[a mean-field microkinetic model on r²SCAN+rVV10//rev-vdW-DF2 (worse than guessing on published processes)] thermal ALD of Ru on Ru(10-11) using sequential pulses of Ru(C6H6)(chd), O2 and H2, doses: 10 Pa for 2 s then 100 Pa for 10 s then 100 Pa for 10 s, with 5 s purges, chd: 1,3-cyclohexadiene (remark: this model missed its lab check; the model has no sink for the precursor's carbon, so any that stays limits growth; saturation is unsure, as dense layers rebuild the surface; self-limited growth; growth that counts as self-limited may still rise with the dose): net Ru atom uptake per ALD cycle at 200 °C = 4.5 atoms/nm², net Ru atom uptake per ALD cycle at 400 °C = 2.0 atoms/nm²